Computed values

| formula | space group | case | method | remark | result |
|---|---|---|---|---|---|
| amorphous InGaZnO4 (a-InGaZnO4) | - | Ga atom (with a share of the trapped electrons; neighbours O at 1.90, 1.92 and 1.94 Å; nearest metal Zn at 2.59 Å; 3.98 Å from the defect) at an O vacancy holding one H (charge -1; as H on metal; the missing O was bonded to 1 In, 2 Ga and 1 Zn; nearest metals Ga at 1.8 Å, Ga at 2.1 Å, In at 2.3 Å, Zn at 2.4 Å and In at 3.7 Å) | DFT (r2SCAN) | a learned potential made the glass; metals trap two of the electrons, and in HSE06 such forms are almost never as stable as charge +1 | gain of s electrons in the atom's sphere (relative to the same atom without the defect) 0.10 |
| the reactant complex of the gas-phase reaction Ru(C2H5)Cp(CO) + SiH3OH → RuH(OSiH3)(C2H5)Cp(CO) | - | singlet; second reactant: a molecular model of a lone silanol, in its smallest model; surface modeled: silica | ωB97M-V//ωB97X-D3(BJ) | not checked against measurements | enthalpy at 298 K relative to the separated reactants -29.9 kJ/mol |
| Si0.5Ge0.5(100)-(2×1), with one H on each dimer atom, after adsorbing 2.4 HCl per nm² | - | removal of one surface atom as SiCl3(g), 1.23 nm² cell | rev-vdW-DF2//r2SCAN+rVV10 | not checked against measurements; a rebuilt layer, which a real surface needn't reach; an upper bound; one random arrangement of the alloy | removal energy (at the easiest site found, with any ligands taken from the surface) 2.95 eV |
| m-hafnium dioxide | - | B interstitial defect (B_i), charge 0, spin 1/2, about C1 symmetry, nucleus: O with 1 B at 1.48 Å and 3 Hf at 2.10 to 2.21 Å, 1.48 Å from the atom with the most spin | hybrid DFT (HSE06) | this charge is never the stable one | net p spin on the atom (in its PAW sphere) 0.017 electrons |
| SiH2N(CH3)2_ad → N(CH3)2_ad + SiH2_ad on ZrSi2(021) (Si-term., c < a < b) | - | - | optB88-vdW//rev-vdW-DF2 | the same calculation in rev-vdW-DF2 missed its lab check | activation barrier from the adsorbed reactant 0.49 eV |
| (Li, Sc)-codoped w-ZnO with Li on 25% and Sc on 25% of cation sites | - | 0 GPa, Zn24Li12Sc12O48 quasirandom supercell, single configuration | r2SCAN+rVV10 | - | effective coordination number of Zn 3.9; mean bond length of Zn 1.979 Å; effective coordination number of Li 3.6; mean bond length of Li 1.965 Å; effective coordination number of Sc 4.4; mean bond length of Sc 2.025 Å |
| pair of neutral Mn and Cd atoms in vacuum | - | lowest-energy electronic state found | scalar-relativistic r2SCAN | - | highest occupied orbital energy (0.3 Å apart) -4.89 eV; highest occupied orbital energy (0.35 Å apart) -5.83 eV; highest occupied orbital energy (0.4 Å apart) -6.10 eV; highest occupied orbital energy (0.45 Å apart) -5.77 eV; highest occupied orbital energy (0.5 Å apart) -5.26 eV; highest occupied orbital energy (0.6 Å apart) -4.29 eV |
| CO2/Si(110):H, with each top-layer Si bonded to a single H | - | molecularly adsorbed at 0.80 per nm² | r2SCAN+rVV10 | not checked against measurements | adsorption energy (negative if bound) -0.15 eV |
| CH3 adsorbed on Cu(111) | - | - | detailed balance with unit sticking on RPBE//rev-vdW-DF2 | the same calculation in rev-vdW-DF2 missed its lab check on binding energies | log10 of the desorption rate constant in s⁻¹ (200 °C) 5.9; log10 of the desorption rate constant in s⁻¹ (300 °C) 7.7; log10 of the desorption rate constant in s⁻¹ (400 °C) 8.9 |
| monolayer GeSe (SnS type) | - | at +2% biaxial strain, in a form with the cell's two metals shifted opposite ways, on the polar form's lattice | DFT (PBEsol) | not checked against measurements | energy relative to the polar form 62.50 meV per 4-atom cell |
| clean In2O3(111), bixbyite (D5_3) structure | - | ligand transfer O* + NbF5 → O-NbF4* + F*, which hands F to a top In atom (originally bonded to 5 O), 1.78 nm² slab cell | transition-state theory on HSE06-D3(BJ)//r2SCAN+rVV10 | not checked against measurements; a higher saddle may lie on the way | log10 of the rate constant of crossing the barrier in s⁻¹ (from the adsorbed state, 150 °C) 0.2; log10 of the rate constant of crossing the barrier in s⁻¹ (from the adsorbed state, 250 °C) 2.6; log10 of the rate constant of crossing the barrier in s⁻¹ (from the adsorbed state, 350 °C) 4.2 |
| dissociative (e,2e) reaction of gas-phase SiH2FBr leading to neutral SiH2Br and the F⁺ ion | - | - | PBE0-D3(BJ)//ωB97X-D3(BJ) | not checked against measurements | thermochemical threshold energy at 0 K 23.68 eV |
| gas-phase ion-pair formation e⁻ + Mo(NtBu)Me2 → MoMe2⁻ + NtBu⁺ (rearranged) + e⁻ | - | - | r2SCAN-D4//ωB97X-D3(BJ) | not checked against measurements; a ground state's spin is unsure | thermochemical threshold energy at 0 K 9.88 eV |
| the aqueous cleavage of the Sc-O bond of Sc(OH)2(H2O)-OSc(OH)2(H2O) (a cluster model of Sc2O3) by HCl | - | 3 further explicit waters, etchant at 1 mol/L, its parts already together, a path on which the metal first binds the new group | ωB97M-V/C-PCM//B3LYP-D4 | this method missed its lab check; the change with temperature is unreliable; the metal has fewer neighbors than in many solids, so may react far more easily than its film; the metal may hold too few waters; ωB97M-V's barriers on metals are below measured ones; forms with a further bridge, which can be much lower, were left out | log10 of the Eyring rate per bond in s⁻¹ (80 °C, 1 mol/L of preassociated etchant) 0.3 |
| β-Si3N4 | P63/m | As on Si's site, charge -1, As relaxed off the site, like an interstitial beside a vacancy, no free-carrier scattering, 1e20 defects/cm³ | HSE06 (partly with r2SCAN force constants) + T-matrix and Boltzmann transport | the same calculation in r2SCAN missed its lab check on dopants that give free carriers; this method makes the pure crystal's conductivity far too high | mean phonon-defect scattering rate from the mass change alone (2 THz) 0.41 ns⁻¹; mean phonon-defect scattering rate from the mass change alone (3 THz) 3.3 ns⁻¹; mean phonon-defect scattering rate from the mass change alone (4 THz) 10 ns⁻¹; mean phonon-defect scattering rate from the mass change alone (6 THz) 94 ns⁻¹; mean phonon-defect scattering rate from the mass change alone (8 THz) 78 ns⁻¹; mean phonon-defect scattering rate from the mass change alone (12 THz) 52 ns⁻¹ |
| Be-doped rock-salt MgO (1 Be replacing Mg in 16 formula units) | - | (001) film clamped to the lattice of VN, space group Cm, pseudocubic axes a ≤ b | PBEsol on r2SCAN+rVV10 geometries | this method missed its lab check | optical permittivity along a 3.14; optical permittivity along b 3.14; optical permittivity along c 3.20 |